First-principles data

| Formula | Symmetry | Functional | Result |
|---|---|---|---|
| PtSnO4 | #10 | r²SCAN | mass density 9.10 g/cm3; energy relative to the most stable decomposition products 27 meV atom⁻¹; cohesive energy 4.60 eV/atom |
| Te2Se2O3 | #1 | r2SCAN+rVV10 | mass density 5.19 g/cm3; energy relative to the most stable decomposition products 30 meV atom⁻¹; cohesive energy 3.40 eV/atom |
| Mg2MoO5 | #2 | r²SCAN | mass density 3.80 g/cm3; energy relative to the most stable decomposition products 60 meV atom⁻¹; cohesive energy 5.46 eV/atom |
| RuIr2O7 | #136 | r2SCAN+rVV10 | mass density 9.10 g/cm3; energy relative to the most stable decomposition products 49 meV atom⁻¹; cohesive energy 5.11 eV/atom; density of states at the Fermi energy 0.54 per eV per atom |